First-principles data

[r2SCAN+SOC] C₆H₁₈Cl₂N₂O₄ [P1]: VB spin splitting = 22 meV, SOC-induced conduction-band spin splitting = 0.00 meV
[r2SCAN+SOC] cubic Sr₂ZnMoO₆: VB spin splitting = 0.00 meV, valence-band spin-splitting strength αv = 0.00 eV Å, SOC-induced conduction-band spin splitting = 0.00 meV, SOC-induced spin-splitting parameter α (conduction band) = 0.00 eV Å
[r2SCAN+SOC] Rb₂K₂HgSb₂ [R-3m]: VB spin splitting = 0.00 meV, valence-band spin-splitting strength αv = 0.00 eV Å, SOC-induced conduction-band spin splitting = 0.00 meV, SOC-induced spin-splitting parameter α (conduction band) = 0.00 eV Å
[r2SCAN+SOC] K₂GaCl₄F [P4/mmm]: VB spin splitting = 0.00 meV, valence-band spin-splitting strength αv = 0.00 eV Å, SOC-induced conduction-band spin splitting = 0.00 meV, SOC-induced spin-splitting parameter α (conduction band) = 0.00 eV Å
[r2SCAN+SOC] Pb₂SnCl₈ [C2/m]: VB spin splitting = 0.00 meV, valence-band spin-splitting strength αv = 0.00 eV Å, SOC-induced conduction-band spin splitting = 0.00 meV, SOC-induced spin-splitting parameter α (conduction band) = 0.00 eV Å
[r2SCAN+SOC] C₁₄H₁₀Cl₂Fe₂O₄Si [C2/c]: VB spin splitting = 0.00 meV, valence-band spin-splitting strength αv = 0.00 eV Å, SOC-induced conduction-band spin splitting = 0.00 meV, SOC-induced spin-splitting parameter α (conduction band) = 0.00 eV Å
[r2SCAN+SOC] Ba₂LaInO₅ [Cmc2₁]: VB spin splitting = 44 meV, SOC-induced conduction-band spin splitting = 0.00 meV
[r2SCAN+SOC] NaLuBeSe₃ [Cmcm]: VB spin splitting = 0.00 meV, valence-band spin-splitting strength αv = 0.00 eV Å, SOC-induced conduction-band spin splitting = 0.00 meV, SOC-induced spin-splitting parameter α (conduction band) = 0.00 eV Å